Mg6Pd5As in Immm was studied in r2SCAN, where its minimum magnesium–palladium bond distance d_min equals 2.70 Å and its minimum magnesium–arsenic bond distance d_min equals 2.78 Å.

NbMo4 in C2/m was studied in r2SCAN, where its first-neighbor distance r(Mo–Mo) equals 2.70 Å and its first-neighbor distance r(Nb–Nb) equals 2.76 Å.

Within r2SCAN, Sc5CoRh4 in P4/mmm is found to have a minimum scandium–cobalt bond distance d_min of 2.73 Å and a minimum scandium–rhodium bond distance d_min of 2.76 Å.

CsKSeO3 in P-3m1 was studied in r2SCAN, where its minimum selenium–oxygen bond distance d_min equals 1.70 Å, its minimum potassium–oxygen bond distance d_min equals 2.73 Å and its minimum cesium–oxygen bond distance d_min equals 3.21 Å.

Within r2SCAN, BaZnSbH in P4/nmm is found to have a minimum barium–hydrogen bond distance d_min of 2.67 Å and a minimum zinc–antimony bond distance d_min of 2.76 Å.

PbHgCdF6 in P-31c was studied in r2SCAN, where its minimum cadmium–fluorine bond distance d_min equals 2.23 Å, its minimum mercury–fluorine bond distance d_min equals 2.31 Å and its minimum lead–fluorine bond distance d_min equals 2.46 Å.

Within r2SCAN, Y4Ni2Zn3 in P2/m is found to have a first-neighbor distance r(Ni–Ni) of 2.38 Å, a minimum yttrium–nickel bond distance d_min of 2.66 Å and a minimum nickel–zinc bond distance d_min of 2.72 Å.

Within r2SCAN+U+rVV10, RbTl2MnBr6 in P1 is found to have a minimum manganese–bromine bond distance d_min of 2.46 Å, a minimum thallium–bromine bond distance d_min of 3.16 Å and a minimum rubidium–bromine bond distance d_min of 3.21 Å.

La2RuIrP2O2 in P-4m2 was studied in r2SCAN, where its minimum iridium–phosphorus bond distance d_min equals 2.34 Å, its minimum ruthenium–phosphorus bond distance d_min equals 2.34 Å and its minimum lanthanum–oxygen bond distance d_min equals 2.37 Å.

KRhF5 in Imma was studied in r2SCAN, where its minimum rhodium–fluorine bond distance d_min equals 1.89 Å and its minimum potassium–fluorine bond distance d_min equals 2.67 Å.

Within r2SCAN, MoPt2-type VPt2 is found to have a first-neighbor distance r(Pt–Pt) of 2.70 Å and a minimum vanadium–platinum bond distance d_min of 2.71 Å.

Within r2SCAN, HfCrGa5 in P4/mmm is found to have a minimum chromium–gallium bond distance d_min of 2.52 Å and a minimum hafnium–gallium bond distance d_min of 2.86 Å.

Ni2VBO6 in Pnma was studied in r2SCAN+U, where its minimum boron–oxygen bond distance d_min equals 1.43 Å, its minimum vanadium–oxygen bond distance d_min equals 1.69 Å and its minimum nickel–oxygen bond distance d_min equals 1.99 Å.

Within r2SCAN+rVV10, C5H7BrO2 in P212121 is found to have a minimum carbon–hydrogen bond distance d_min of 1.09 Å, a minimum carbon–oxygen bond distance d_min of 1.21 Å and a minimum carbon–bromine bond distance d_min of 1.95 Å.

Cu3Au2Zn8 in Cmmm was studied in r2SCAN, where its minimum copper–zinc bond distance d_min equals 2.51 Å and its minimum gold–zinc bond distance d_min equals 2.56 Å.

Cu6GeNbS8 in P63mc was studied in r2SCAN, where its minimum copper–sulfur bond distance d_min equals 2.26 Å, its minimum germanium–sulfur bond distance d_min equals 2.26 Å and its minimum niobium–sulfur bond distance d_min equals 2.31 Å.

Within r2SCAN+rVV10, C4H4N4O8 in P-1 is found to have a minimum carbon–hydrogen bond distance d_min of 1.09 Å, a minimum oxygen–nitrogen bond distance d_min of 1.21 Å and a minimum carbon–nitrogen bond distance d_min of 1.51 Å.

Rh2PtSn4 in R-3m was studied in r2SCAN, where its minimum rhodium–tin bond distance d_min equals 2.63 Å and its minimum platinum–tin bond distance d_min equals 2.76 Å.

MnTe6O13 in R-3 was studied in r2SCAN+U, where its minimum tellurium–oxygen bond distance d_min equals 1.86 Å and its minimum manganese–oxygen bond distance d_min equals 2.13 Å.

cubic HgF2 was studied in r2SCAN, where its minimum mercury–fluorine bond distance d_min equals 2.40 Å.

Within r2SCAN, Pd12Al3Sb in P4/mmm is found to have a minimum palladium–aluminum bond distance d_min of 2.70 Å, a first-neighbor distance r(Pd–Pd) of 2.73 Å and a minimum palladium–antimony bond distance d_min of 2.77 Å.

Within r2SCAN+rVV10, Ag3BiTe4 in Pmn21 is found to have a minimum silver–tellurium bond distance d_min of 2.73 Å and a minimum bismuth–tellurium bond distance d_min of 2.92 Å.

Within r2SCAN, PdTaF6 in I4/mmm is found to have a minimum tantalum–fluorine bond distance d_min of 1.90 Å and a minimum palladium–fluorine bond distance d_min of 2.21 Å.

Within r2SCAN, TaNb14W in Cmmm is found to have a minimum niobium–tungsten bond distance d_min of 2.81 Å, a first-neighbor distance r(Nb–Nb) of 2.84 Å and a minimum tantalum–niobium bond distance d_min of 2.84 Å.